First-principles data

Crystal & Case & Functional & Result \\
\hline
gaseous AsH2(hmds) & hmds: bis(trimethylsilyl)amido & PBE0-D3(BJ) & As-H bond length (central atom to ligand) 1.527 angstrom; As-N bond length (central atom to ligand) 1.860 angstrom; IAO partial charge of the central As atom 0.39 e; Bader partial charge on the As centre 1.07 e \\
gaseous AsH(OMe)⁺ & singlet, cation of: hydrido(methoxo)arsenic & ωB97X-D3(BJ) & As–H interatomic distance (central atom to ligand) 1.536 angstrom; As–O distance 1.674 angstrom; θ_H-As-O 97 ° \\
gaseous AsH⁺ & doublet, cation of: arsenic monohydride & ωB97X-D3(BJ) & As–H distance 1.527 angstrom \\
gaseous AsH2 & - & PBE0-D3(BJ) & As-H bond length (central atom to ligand) 1.523 angstrom; IAO partial charge of the central As atom 0.02 e; Bader partial charge on the As centre 0.55 e \\